First-principles data

When LaF3 (lanthanum(III) fluoride) in Pnma (ion: F, by: vacancy, directions: 3) is calculated with a search for hops corrected in HSE06 (with a learned potential, which alone relaxed some or all structures) (remark: here with no correction for the supercell's size), the migration barrier for F by vacancies in all three directions, by HSE06 is 0.18 eV.

We ran a search for hops corrected in HSE06 (with a learned potential, which alone relaxed some or all structures) on CuVF6 in P-1 (remark: here with no correction for the supercell's size) and found that its migration barrier for F by vacancies in all three directions, by HSE06 is 1.03 eV.

When RbHgF3 in Pnma is calculated with HSE06 (on a learned potential's structures, which DFT didn't relax again where its forces were small, with any size correction from that potential's own relaxations, and in HSE06's lattice) (remark: here with no correction for the supercell's size), the migration barrier for F by vacancies in all three directions, by HSE06 is 0.79 eV.